According to r2SCAN+rVV10, In2Cu3Sb4 in P3 has a calculated band-gap energy of 0.00 eV.

According to r2SCAN+rVV10, CrGa3Te6 in Cm has a crystallographic density D_x of 5.51 g/cm3, an E_hull (compound itself excluded from the hull) of 43 meV/atom and a cohesive energy of 3.14 eV/atom.

At the r²SCAN level, WZr in Fd-3m shows a heat of formation of 0.18 eV/atom.

At the r2SCAN+rVV10 level, SiTeS4 in P1 shows a volume of 27.9 Å^3/atom.

At the r²SCAN level, ordered Sr0.5Ca0.5AuAs in Pnnm shows a magnetization M of 0.00 Bohr magnetons per atom.

According to r2SCAN+rVV10, AlGa2SbTe6 in C2/m has a volume of 33.0 Å^3/atom.

According to r²SCAN, Fe5Ti4Gd in P4/m has a heat of formation of -0.04 eV/atom.

At the r²SCAN level, TiAl4MgY2O12 in Pm shows a magnetization M of 0.00 Bohr magnetons per atom.

According to r2SCAN+U+rVV10, Cr7SbO12 in R-3 has a maximum on-site magnetic moment of 2.40 Bohr magnetons, a saturation magnetization of 0.00 T and a magnetic energy difference ΔE = E_other − E_FM (lowest-energy other order) of -54.6 meV per magnetic atom.

At the r²SCAN level, ordered FeSn0.5Ge0.5 in R-3m shows a volume of 17.4 Å^3/atom.

According to r²SCAN, Y3BaSi2 in P-1 has a maximum on-site magnetic moment of 0.32 Bohr magnetons, a saturation magnetization of 0.01 T, a modulus of the electron spin polarization P(E_F) of 4 % and a magnetic energy difference ΔE = E_other − E_FM (lowest-energy other order) of -11 meV per magnetic atom.

According to r2SCAN+rVV10, Sn(OH)Br in P-421c has a magnetization M of 0.00 Bohr magnetons per atom.